First-principles data

r2SCAN+rVV10 run on Rh-Ni compound Rh₈Ni in I4/mmm, #139 finished: volume = 13.3 Å³/atom
r2SCAN+SOC run on V-Ir compound VIr₈ in I4/mmm, #139, neutral Ir vacancy defect (Va_Ir) (next to 10 Ir and 2 V), V-rich environment, 27 atoms per supercell (remark: doubtful: it includes the strain energy of another functional's geometry) finished: defect formation energy = 2.16 eV